DFT results

1. cobalt monosilicide (P2₁3), palladium-for-cobalt substitution (Pd_{Co}): RPBE + defect scattering theory (remark: not checked against measurements; only the initial slope, as a whole at.% may add far less; may not be converged with the cell's size) Δρ0/c in the dilute limit 54.6 μΩ cm per at.%
2. aqueous [Cr(C6H5N3)(OH)(H2O)4]²⁺, octahedral, quartet, ligand bound by 1 ring N, protonated at ring N; ligand, in any protonation state: benzotriazole: ωB97M-V/SMD//B3LYP-D4 with no outer waters IAO charge on Cr 1.53 e, intrinsic atomic orbital charge on the benzotriazole ligand 0.27 e, ⟨q_IAO⟩ of the H₂O ligands 0.18 e, partial charge on the hydroxide ligand from intrinsic atomic orbital analysis -0.53 e, charge of the most positive hydrogen atom in the intrinsic atomic orbital basis 0.447 e, electron spin population at the chromium centre 2.91
3. gas-phase ion-pair formation e⁻ + SiH2(SMe) → SiH2⁺ + SMe⁻ + e⁻: CCSD(T)//ωB97X-D3(BJ) (remark: not checked against measurements) minimum energy thermochemically required for the reaction at 0 K 9.98 eV
4. polar orthorhombic (Pca2_1) HfO₂, W on 12.5% of cation sites, compensating cation vacancies on 6.25% of cation sites, fully relaxed, single Hf₂₆W₄O₆₄ SQS: r2SCAN+rVV10 volume per cation site 33.17 Å^3, average polar anion displacement relative to the fluorite structure 0.239 Å